Computed values

Rb4Cl3Br (space group I4/mmm), K substituting for Rb (next to 2 Br and 4 Cl), 1 in 16 / RS-DDH / calculated widest gap near the Fermi level: 7.936 eV / calculated gap between filled and empty levels: 7.936 eV